Compound & System & Method & Remark & Result \\
\hline
Sb-doped wurtzite GaN with Sb on 16.7% of cation sites & zero stress, one Ga$_{40}$Sb$_8$N$_{48}$ special quasirandom structure (SQS) & r2SCAN+rVV10 & - & effective number of nearest neighbors of Ga 4.0; mean bond length of gallium atoms 1.960 Å; effective number of nearest neighbors of Sb 3.5; mean bond length of antimony atoms 2.157 Å; effective number of nearest neighbors of N 3.8; mean bond length of nitrogen atoms 1.974 Å \\
Sc-doped wurtzite GaN with Sc on 50% of cation sites & zero stress, one Ga$_{24}$Sc$_{24}$N$_{48}$ special quasirandom structure (SQS) & r2SCAN+rVV10 & - & effective number of nearest neighbors of Ga 4.0; mean bond length of gallium atoms 1.966 Å; effective number of nearest neighbors of Sc 4.0; mean bond length of scandium atoms 2.087 Å; effective number of nearest neighbors of N 3.9; mean bond length of nitrogen atoms 2.018 Å \\
nitrogen-deficient layered hexagonal GaN (no buckling allowed) with Ca at a cation fraction of 6.25% compensated by vacancies at 2.08% of the nitrogen positions & zero stress, one Ga$_{45}$Ca$_3$N$_{47}$ special quasirandom structure (SQS) & r2SCAN+rVV10 & - & effective number of nearest neighbors of Ga 3.7; mean bond length of gallium atoms 1.962 Å; effective number of nearest neighbors of Ca 4.2; mean bond length of calcium atoms 2.259 Å; effective number of nearest neighbors of N 3.7; mean bond length of nitrogen atoms 1.968 Å \\
layered hexagonal (held flat) GaN with B on 8.33% of the cation sites & stress-free, one quasi-random Ga44B4N48 cell & r2SCAN+rVV10 & - & effective number of nearest neighbors of Ga 3.4; mean bond length of gallium atoms 1.914 Å; effective number of nearest neighbors of B 3.0; mean bond length of boron atoms 1.510 Å; effective number of nearest neighbors of N 2.8; mean bond length of nitrogen atoms 1.810 Å \\
ZrO$_2$ in the tetragonal P42/nmc structure with Ga replacing 6.25% of the cations, charge-balanced by vacancies on 1.56% of the O sites & coherent with the (111) plane of the polar phase at +3% biaxial strain, in its own most stable orientation, one SQS supercell (Zr$_{30}$Ga$_2$O$_{63}$) & r2SCAN+rVV10 & the tetragonal cell is distorted, and is tetragonal only on average & effective number of nearest neighbors of Ga 4.2; mean bond length of gallium atoms 1.907 Å; effective number of nearest neighbors of Zr 6.2; mean bond length of zirconium atoms 2.139 Å; effective number of nearest neighbors of O 3.1; mean bond length of oxygen atoms 2.122 Å \\
wurtzite GaN alloyed with Li and Nb at 16.7% and 16.7% of the cation sites, respectively & zero stress, one Ga$_{32}$Li$_8$Nb$_8$N$_{48}$ special quasirandom structure (SQS) & r2SCAN+rVV10 & - & effective number of nearest neighbors of Ga 3.8; mean bond length of gallium atoms 1.939 Å; effective number of nearest neighbors of Li 3.7; mean bond length of lithium atoms 2.034 Å; effective number of nearest neighbors of Nb 3.8; mean bond length of niobium atoms 1.949 Å \\
ZrO$_2$ in the tetragonal P42/nmc structure with Ga replacing 6.25% of the cations, charge-balanced by vacancies on 1.56% of the O sites & zero stress, one Zr$_{30}$Ga$_2$O$_{63}$ special quasirandom structure (SQS) & r2SCAN+rVV10 & - & effective number of nearest neighbors of Ga 4.0; mean bond length of gallium atoms 1.893 Å; effective number of nearest neighbors of Zr 6.6; mean bond length of zirconium atoms 2.148 Å; effective number of nearest neighbors of O 3.2; mean bond length of oxygen atoms 2.129 Å \\
P21/c ZrO$_2$ with 6.25% of the cations replaced by Ga and 6.25% by Ta & zero stress, one Zr$_{28}$Ga$_2$Ta$_2$O$_{64}$ special quasirandom structure (SQS) & r2SCAN+rVV10 & - & effective number of nearest neighbors of Ga 5.4; mean bond length of gallium atoms 2.005 Å; effective number of nearest neighbors of Zr 6.6; mean bond length of zirconium atoms 2.135 Å; effective number of nearest neighbors of Ta 6.6; mean bond length of tantalum atoms 2.040 Å \\
zinc blende GaN with B on 2.08% of the cation sites & stress-free, one quasi-random Ga47BN48 cell & r2SCAN+rVV10 & - & effective number of nearest neighbors of Ga 4.0; mean bond length of gallium atoms 1.943 Å; effective number of nearest neighbors of B 4.0; mean bond length of boron atoms 1.656 Å; effective number of nearest neighbors of N 3.9; mean bond length of nitrogen atoms 1.930 Å \\
NaCl-type GaN with zinc substituting for 2.08% of the cations and oxygen for 2.08% of the anions & zero stress, one Ga$_{47}$ZnN$_{47}$O special quasirandom structure (SQS) & r2SCAN+rVV10 & - & effective number of nearest neighbors of Ga 6.0; mean bond length of gallium atoms 2.104 Å; effective number of nearest neighbors of Zn 6.0; mean bond length of zinc atoms 2.184 Å; effective number of nearest neighbors of N 6.0; mean bond length of nitrogen atoms 2.104 Å \\
orthorhombic Pca2_1 Hf$_{0.5}$Zr$_{0.5}$O$_2$ with Gd and Ga on 3.12% and 3.12% of the cation sites and compensating V_O on 1.56% of the O sites & zero stress, one Hf$_{15}$Zr$_{15}$GdGaO$_{63}$ special quasirandom structure (SQS) & r2SCAN+rVV10 & - & effective number of nearest neighbors of Ga 4.4; mean bond length of gallium atoms 1.940 Å; effective number of nearest neighbors of O 3.4; mean bond length of oxygen atoms 2.132 Å \\
NaCl-type GaN with 8.33% Ca and 8.33% Hf substitution on the cation sublattice & zero stress, one Ga$_{40}$Ca$_4$Hf$_4$N$_{48}$ special quasirandom structure (SQS) & r2SCAN+rVV10 & - & effective number of nearest neighbors of Ga 5.6; mean bond length of gallium atoms 2.114 Å; effective number of nearest neighbors of Hf 5.9; mean bond length of hafnium atoms 2.174 Å; effective number of nearest neighbors of Ca 5.9; mean bond length of calcium atoms 2.322 Å \\
HfO$_2$ in the tetragonal P42/nmc structure with Ga replacing 18.8% of the cations, charge-balanced by vacancies on 4.69% of the O sites & zero stress, one Hf$_{26}$Ga$_6$O$_{61}$ special quasirandom structure (SQS) & r2SCAN+rVV10 & the tetragonal cell is distorted, and is tetragonal only on average & effective number of nearest neighbors of Ga 4.5; mean bond length of gallium atoms 1.907 Å; effective number of nearest neighbors of Hf 6.5; mean bond length of hafnium atoms 2.123 Å; effective number of nearest neighbors of O 3.1; mean bond length of oxygen atoms 2.079 Å \\
wurtzite GaN with Lu on 16.7% of the cation sites & (0001) film at 0% biaxial strain, one quasi-random Ga40Lu8N48 cell & r2SCAN+rVV10 & - & effective number of nearest neighbors of Ga 4.0; mean bond length of gallium atoms 1.956 Å; effective number of nearest neighbors of Lu 4.0; mean bond length of lutetium atoms 2.156 Å; effective number of nearest neighbors of N 3.8; mean bond length of nitrogen atoms 1.975 Å \\
sphalerite-type GaN in which compensating vacancies account for 2.08% of the cation positions and 2.08% of the N positions & no external stress, supercell composition Ga$_{47}$N$_{47}$ & r2SCAN+rVV10 & - & effective number of nearest neighbors of Ga 3.9; mean bond length of gallium atoms 1.941 Å; effective number of nearest neighbors of N 3.9; mean bond length of nitrogen atoms 1.941 Å \\
ZB GaN:Zn (Zn on 12.5% of cation sites, compensating V_N on 4.17% of N sites) & zero stress, one Ga$_{42}$Zn$_6$N$_{46}$ special quasirandom structure (SQS) & r2SCAN+rVV10 & - & effective number of nearest neighbors of Ga 3.9; mean bond length of gallium atoms 1.939 Å; effective number of nearest neighbors of Zn 3.3; mean bond length of zinc atoms 1.967 Å; effective number of nearest neighbors of N 4.0; mean bond length of nitrogen atoms 1.942 Å \\